Calculated properties

rev-vdW-DF2 gives the band of the scissor of CH2 bonded to C and N (mixed with the antisymmetric deformation of CH3 bonded to N; one mode per cell) at the reacting site after the step Ge-H* + Hf(NEtMe)4 → Ge-NEtMe* + HfH(NEtMe)3 on H-terminated Ge(100)-(2×1) (one H per dimer atom) (simulation cell of 1.3 nm²) (remark: not checked against measurements; the product may have lower forms) an integrated IR absorption intensity per cell, polarised along the surface normal of 0.0 km/mol.
GGA-PBEsol gives the band of the bend of OH bonded to Hf and Si (the lower in wavenumber of 2 such; one mode per cell) at the reacting site before the step Hf-O-H* + TiCl4 → Hf-O-TiCl3* + HCl (earlier: HfCl4 binds at O-H and loses Cl as HCl, then H2O replaces the grafted group's Cl with OH, releasing HCl (three times)) on α-cristobalite SiO$_{2}$(101) surface with 4.9 single silanol groups per nm² (simulation cell of 1.6 nm²) (remark: not checked against measurements; less sure, as it couples to atoms that were held; rough, from few k-points) an I$_{IR}$ per cell (in-plane, x + y) of 150 km/mol.
GGA-PBEsol gives the band of the Ga-O stretch of O bonded to Al, Ga and In (mixed with the Al-O stretch of O bonded to Al, Ga and In; skeletal bend at In bonded to five O; one mode per cell) at the reacting site before the step O-H* + O-AlMe2* → (O)2AlMe* + CH4 (earlier: AlMe3 monomer binds at O-H and loses Me as CH4) on a-InGaZnO$_{4}$ terminated by OH at an areal density of 6.9 nm⁻² (simulation cell of 1.2 nm²) (remark: not checked against measurements; one small patch, and a learned potential made the glass; rough, from few k-points) an I$_{IR}$ per cell (in-plane, x + y) of 86 km/mol.
GGA-PBEsol predicts that the band of the twist of NH2 bonded to Hf and Si (mixed with the wag of NH2 bonded to Hf and Si; one mode per cell) at the reacting site after the step N-H* + HfI4 → N-HfI3* + HI on β-Si$_{3}$N$_{4}$(0001) with 6.0 NH$_{2}$/nm² and 6.0 NH/nm² (simulation cell of 1.5 nm²) (remark: not checked against measurements; the product may have lower forms) has an integrated IR absorption intensity per cell, polarised along the surface normal of 5.6 km/mol.
GGA-PBEsol predicts that the band of the bend of OH bonded to two Hf (the 2nd highest in wavenumber of 4 such; one mode per cell) at the reacting site after the step O-H* + Si(nPr)Cl3 → O-Si(nPr)Cl2* + HCl on hydroxylated monoclinic HfO$_{2}$($\bar{1}$11) slab carrying 2.3 bridging and 2.3 terminal OH groups per square nanometer (simulation cell of 1.3 nm²) (remark: not checked against measurements; the product may have lower forms) has an integrated IR absorption intensity per cell, polarised along the surface normal of 0.7 km/mol.
rev-vdW-DF2 predicts that the band of the Ge-C stretch of CH3 bonded to Ge (mixed with the twist of GeH2 bonded to C and Si; 2 modes per cell) at the reacting site after the step GeH3CH3(g) → GeH2CH3* + H* (at the two atoms of one dimer (bare Si and bare Si)) on clean 2×1-reconstructed Si(001) surface (simulation cell of 2.4 nm²) (remark: not checked against measurements; the product may have lower forms) has an integrated IR absorption intensity per cell, polarised along the surface normal of 7.9 km/mol.
rev-vdW-DF2 predicts that the band of the symmetric C-H stretch of CH3 bonded to Al and Ir (one mode per cell) at the reacting site before the step Cl* + AlMe2* → AlMe2Cl (earlier: AlMe2Cl monomer dissociates at its bond to Cl) on Ir(111) with no preadsorbed species (simulation cell of 1.0 nm²) (remark: not checked against measurements) has an integrated IR absorption intensity per cell, polarised along the surface normal of 4.9 km/mol.
rev-vdW-DF2 gives the band of the bend of OH bonded to two Al (the 2nd highest in wavenumber of 3 such; one mode per cell) at the reacting site before the step O-H* + HfBr4 → O-HfBr3* + HBr on (0001)-oriented α-Al$_{2}$O$_{3}$ with a hydroxylated surface (15.3 bridging OH sites/nm²) (simulation cell of 1.4 nm²) (remark: not checked against measurements; less sure, as it couples to atoms that were held) an integrated IR absorption intensity per cell, polarised along the surface normal of 0.0 km/mol.
r2SCAN+rVV10 predicts that the band of the Pt-C stretch of CH bonded to two C and Pt (mixed with the skeletal bend at CH bonded to two C and Pt; one mode per cell) at the reacting site after the step Pt(MeCp)Me3 → C9H15Pt* + H* (Pt(MeCp)Me3 dissociates at a C-H bond of the ring's methyl) on ruthenium(0001) carrying a quarter monolayer of oxygen in hcp hollows, (2×2) (simulation cell of 1.0 nm²) (remark: not checked against measurements; the product may have lower forms) has an integrated IR absorption intensity per cell, polarised along the surface normal of 0.1 km/mol.
GGA-PBEsol predicts that the band of the Si-O stretch of OH bonded to Si (mixed with the bend of OH bonded to Si; motion of the slab's own bonds; the lower in wavenumber of 2 such; 3 modes per cell) at the reacting site before the step O-H* + HfCl4 → O-HfCl3* + HCl on Si$_{0.5}$Ge$_{0.5}$(100) with OH bonded to each dimer's Si and H bonded to its Ge, alternating from side to side along the dimer row (simulation cell of 1.2 nm²) (remark: not checked against measurements; one random arrangement of the alloy; rough, from few k-points) has an I$_{IR}$ per cell (in-plane, x + y) of 420 km/mol.
r2SCAN+rVV10 predicts that the band of the skeletal bend at CH bonded to two C and two Mo (mixed with the bend of CH bonded to two C and two Mo; the higher in wavenumber of 2 such; one mode per cell) at the reacting site before the step C5H5* + H* → CpH (earlier: CpH dissociates at a bond to H) on Mo(110) with no preadsorbed species (simulation cell of 1.1 nm²) (remark: not checked against measurements) has an integrated IR absorption intensity per cell, polarised along the surface normal of 0.0 km/mol.
r2SCAN+rVV10 gives the band of the Al-N stretch of NH2 bonded to Al (the higher in wavenumber of 2 such; one mode per cell) at the reacting site before the step N-H* + MoO2Cl2 → N-MoO2Cl* + HCl on AlN(10$\bar{1}$0) slab with a single H adsorbed on every top-layer N and a single NH$_{2}$ on every top-layer Al (simulation cell of 0.9 nm²) (remark: not checked against measurements; less sure, as it couples to atoms that were held) an integrated IR absorption intensity per cell, polarised along the surface normal of 130 km/mol.
r2SCAN+rVV10 predicts that the band of the antisymmetric N-C stretch of CH3 bonded to N (mixed with the rock of CH3 bonded to N; the higher in wavenumber of 2 such; one mode per cell) at the reacting site before the step NMe2* + H* → HNMe2 (earlier: HNMe2 dissociates at a bond to H) on Rh(111) with no preadsorbed species (simulation cell of 1.0 nm²) (remark: not checked against measurements) has an integrated IR absorption intensity per cell, polarised along the surface normal of 0.0 km/mol.